DFT results

Calculations on an H atom (neighbours Ga at 1.53 Å (which has 3 O), In at 2.42 Å (5 O); nearest O at 2.45 and 2.56 Å; H at 2.17 Å) at an O vacancy holding two H (charge 0; as two H on metals; the missing O was bonded to 2 In and 2 Ga; nearest metals In at 1.9 Å, Ga at 2.1 Å, In at 2.1 Å, Ga at 2.9 Å and Ga at 3.4 Å) in non-crystalline In-Ga oxide of metal composition In:Ga = 2:1 with DFT (r2SCAN) (remark: such values missed their lab check, which had only other elements; a learned potential made the glass; includes a lasting rearrangement of the glass) yield a ²H C_Q of 0.084 MHz and a quadrupolar asymmetry parameter η<sub>Q</sub> of 0.08.
With r2SCAN+rVV10, we obtain for monoclinic (P21/c) HfO2 with S on 1.56% of the anion sites (stress-free, Hf32O63S cell) an average Bader charge of Hf of 2.71 e, an average Bader charge of O of -1.36 e and an average Bader charge of S of -1.16 e.
With r2SCAN on r2SCAN+rVV10 geometries, we obtain for a C atom (bonded to 3 H and C; one of 3 alike) of intact adsorbed tBuNH2 on bare (110)-oriented molybdenum surface (at a coverage of 0.89/nm²) a Bader atomic charge q(C) in the electronic ground state of 0.00 e, a QTAIM charge of C in the presence of the core hole, including the hole's charge of -1.11 e, a screening electrons gained by the adsorbate with the core hole (Bader count, which overstates charge transfer) of 0.39 and a peak-to-peak variation of the initial-state carbon 1s shift among like atoms of 0.06 eV.
Calculations on a C atom occupying a B lattice site in c-BN (charge +1, Td symmetry, atom: the defect's C, with 4 N as neighbours) with DFT (r2SCAN) yield an on-site force constant along the stiffest axis (all other atoms fixed) of 40.1 eV/Å², a self-force constant along the middle principal axis with the rest of the lattice frozen of 39.8 eV/Å² and a minimum principal value of the onsite force-constant tensor Φ<sub>ii</sub> (all other atoms clamped) of 39.2 eV/Å².
Calculations on the reaction Ru(chd)(CO)3* → Ru(cyclo[CH2CHCHCHCHCH])(CO)3* + H* on Ru(10-11) (chd: 1,3-cyclohexadiene) with harmonic transition-state theory on rev-vdW-DF2 (remark: this method missed its lab check on barriers; an adsorbate's ring lies on the surface, and has nearly left its metal) yield a log10 of the site-normalized backward rate constant in s⁻¹ at unit coverages, 300 °C of 3.1.
Calculations on a Mo atom (in MoO2; bonded to 2 O, and to 2 Ge of the surface) of the adsorbed product of the step MoO2Cl* → MoO2* + Cl* (earlier: MoO2Cl2 dissociates at its bond to Cl) on bare (100)-oriented germanium surface with asymmetric dimers in a primitive (2×2) pattern (at a coverage of 0.78/nm²) with r2SCAN on r2SCAN+rVV10 geometries (remark: the product may have lower forms) yield a Bader atomic charge q(Mo) in the electronic ground state of 1.50 e.
Calculations on an O atom (bonded to 3 In and 1 Zn at 2.09 to 2.34 Å) in amorphous In-Ga-Zn oxide (In:Ga:Zn = 2:1:2) (defect-free, quenched sample 5) with r2SCAN with semicore states (remark: such values missed their lab check; a learned potential made the glass) yield a nuclear quadrupole coupling constant C_Q of ¹⁷O of 2.57 MHz.
With rev-vdW-DF2 with HSE06 band edges, we obtain for a Gd atom occupying a Cd lattice site in ordered Mg<sub>0.75</sub>Cd<sub>0.25</sub>Te in P-43m, #215 (ordered structure, atoms exchanged with the bulk elements) (remark: the guest's 4f shell is frozen; not checked against measurements) a defect formation enthalpy with the Fermi energy at midgap of -1.28 eV and a favoured charge state with the Fermi energy at the middle of the band gap of 1 e.